[r²SCAN] amorphous oxide with a metal composition of In:Ga:Zn = 1:3:6, Zn atom (with a share of the trapped electrons; neighbours O at 2.02, 2.03 and 2.22 Å; nearest metal Zn at 2.36 Å; 3.41 Å from the defect) at interstitial H (charge -1; as a hydroxyl; nearest metals Zn at 2.5 Å, Zn at 2.5 Å, Zn at 2.6 Å, Zn at 2.8 Å and Zn at 3.0 Å) (remark: such values missed their lab check; a learned potential made the glass; it may ionize in a larger cell; metals trap two of the electrons, and in HSE06 such forms are almost never as stable as charge +1): ⁶⁷Zn NMR quadrupolar coupling parameter C_Q = -24.0 MHz, asymmetry ηQ of the quadrupole coupling tensor = 0.71